Calculated properties

LAK on r²SCAN geometries predicts that an O atom (bonded to 3 In and 1 Zn; 2.58 Å from the defect) at interstitial H (charge +1; as a hydroxyl; nearest metals Zn at 2.4 Å, In at 2.7 Å, In at 2.9 Å, Zn at 2.9 Å and In at 2.9 Å) in amorphous InGaZnO4 (a-InGaZnO4) (remark: such values missed their lab check; a learned potential made the glass; includes a lasting rearrangement of the glass) has a C_Q(¹⁷O) of 4.41 MHz.